| formula | space group | system | functional | remark | highest zone-center phonon [cm-1] |
|---|---|---|---|---|---|
| Zn6S3Se2Te | P3m1 | +1.5% biaxial strain in the (0001) plane, other dimensions held | HSE06 | without LO-TO splitting | 322 |
| Sr₂ScSbO₆ | I4/m | (110) in-plane biaxial strain of +0.8% | r2SCAN | without LO-TO splitting | 775 |
| n = 2 Ruddlesden–Popper Sr₃Ti₂O₇ | - | - | r2SCAN+D3(BJ)-ATM | without LO-TO splitting | 696 |
| MgHfAgZn | F-43m | - | PBEsol | without LO-TO splitting | 248 |